DFT results

(101)-oriented alpha-cristobalite SiO₂ with 4.9 Q3 Si-OH surface sites per nm², band of the Mo-O stretch of O bonded to Mo (one mode per cell) at the reacting site before the step O-MoOCl3* + H2O → O-MoOCl2(OH)* + HCl (earlier: MoOCl4 binds at O-H and loses Cl as HCl), cell covering 1.6 square nanometres / DFT (PBEsol) (remark: such values missed their lab check in r2SCAN+rVV10) / wave number (harmonic): 1038 1/cm
β-Si3N4(10-10) with 4.5 NH2 and 4.5 NH per nm², band of the antisymmetric N-H stretch of hydrogen-bonded NH2 bonded to Si (2 modes per cell) at the reacting site before the step N-H* + SiMe3(NMe2) → N-SiMe3* + HNMe2, 1.3 nm² cell / rev-vdW-DF2 (remark: such values missed their lab check in r2SCAN+rVV10) / intensity-weighted centroid of the harmonic frequencies: 3420 1/cm
OH-terminated amorphous InGaZnO₄ (6.9 OH nm⁻²), band of the Ga-O stretch of OH bonded to Ga (the higher in wavenumber of 2 such; one mode per cell) at the reacting site before the step O-H* + O-AlMe2* → (O)2AlMe* + CH4 (earlier: AlMe3 monomer binds at O-H and loses Me as CH4), cell covering 1.2 square nanometres / DFT (PBEsol) (remark: such values missed their lab check in r2SCAN+rVV10; one small patch, and a learned potential made the glass) / wave number (harmonic): 655 1/cm
OH-terminated amorphous HfO₂ (6.7 OH nm⁻²), band of the rock of CH3 bonded to Si (the 3rd highest in wavenumber of 3 such; one mode per cell) at the reacting site after the step O-H* + SiMe3(NMe2) → O-SiMe3* + HNMe2, cell covering 1.2 square nanometres / DFT (PBEsol) (remark: such values missed their lab check in r2SCAN+rVV10; one small patch, and a learned potential made the glass; the product may have lower forms) / wave number (harmonic): 631 1/cm
alpha-GaN, Be substitutional on Ga paired with a vacant N site, charge +2, Cs symmetry, local vibrational mode: the highest of 5 / DFT (r2SCAN) / wave number within the harmonic approximation: 808 1/cm
Ru(0001) (clean), band of the antisymmetric C-H stretch of CH3 bonded to three Ru (2 modes per cell) at the reacting site after the step SiMe3* → SiMe2* + Me* (earlier: SiMe3(NMe2) dissociates at its bond to NMe2), cell covering 1.0 square nanometres / DFT (PBEsol) (remark: such values missed their lab check in r2SCAN+rVV10; the product may have lower forms) / intensity-weighted centroid of the harmonic frequencies: 2722 1/cm
clean Ge(100)-p(2×2) with buckled dimers, band of the antisymmetric deformation of CH3 bonded to Si (mixed with the umbrella of CH3 bonded to N; 6 modes per cell) at the reacting site after the step SiMe3(NMe2) → SiMe3* + NMe2*, cell covering 1.3 square nanometres / DFT (PBEsol) (remark: the product may have lower forms) / intensity-weighted centroid of the harmonic frequencies: 1370 1/cm
otherwise H-covered Si(110), band of the Si-H stretch of SiH bonded to Ge and two Si (one mode per cell) beside the reacting site before the step SiH4(g) → SiH3* + H* (at two bonded surface atoms (bare Ge and bare Ge)), 1.3 nm² cell / rev-vdW-DF2 / wave number (harmonic): 2049 1/cm
wurtzite BeO (P6₃mc), B substitutional on Be paired with a F substitutional on O, charge -2, C1 symmetry, local vibrational mode: the only one, mainly a stretch of O-B / RPBE at r²SCAN's lattice (remark: its lab check passed, but had no case like this; may lie within the host's longitudinal optical band) / harmonic wavenumber for a supercell of 104 lattice sites with single-k-point sampling: 1095 1/cm
c-BN, C substitutional on B paired with interstitial H, charge 0, C3v symmetry, local vibrational mode: the 2nd highest of 2, a bend or wag of H across its bonds to C and N, 2-fold degenerate / HSE06 at r²SCAN's lattice / wave number within the harmonic approximation: 1593 1/cm
Ir(111) with 0.25 ML of O in fcc hollows, (2×2), band of the C-H stretch of CH2 bonded to two C (the 2nd highest in wavenumber of 3 such; one mode per cell) at the reacting site after the step Ru(EtCp)2 → C14H17Ru* + H* (Ru(EtCp)2 dissociates at a C-H bond of an ethyl's CH3), cell covering 1.0 square nanometres / DFT (PBEsol) (remark: such values missed their lab check in r2SCAN+rVV10; the product may have lower forms) / wave number (harmonic): 2652 1/cm
zincblende GaAs, C substitutional on As paired with a Sn substitutional on Ga, charge 0, C3v symmetry, local vibrational mode: the highest of 2, 2-fold degenerate / RPBE at r²SCAN's lattice / harmonic wavenumber for a supercell of 64 lattice sites with single-k-point sampling: 567 1/cm
2H-MoS₂ (P6₃/mmc), N substitutional on S paired with a N substitutional on S, 2H polytype, at the measured lattice, charge 0, D3h symmetry, local vibrational mode: the highest of 4, mainly a stretch of N-N / DFT (r2SCAN) (remark: the structure may be metastable in r2SCAN) / wave number within the harmonic approximation: 761 1/cm / harmonic vibrational wavenumber after double ¹⁴N → ¹⁵N substitution of the defect's two N atoms: 736 1/cm
wurtzite AlN (P6₃mc), B substitutional on Al paired with an Y substitutional on Al, charge -1, Cs symmetry, local vibrational mode: the 2nd highest of 3, mostly of atoms other than the defect's B, in a phonon gap / HSE06 at r²SCAN's lattice (remark: its lab check passed, but had no case like this) / wave number within the harmonic approximation: 606 1/cm